First-principles data

formula & case & functional & net spin on the atom (in its Voronoi cell) [electrons] \\
\hline
Si & C-Pt pair (CSi–PtSi), charge -1, spin 1/2, about Cs symmetry, nucleus: C with 3 Si at 1.93 Å and 1 Pt at 2.19 Å, part of the defect, 2.19 Å from the atom with the most spin & r2SCAN on HSE06 geometries & 0.021 \\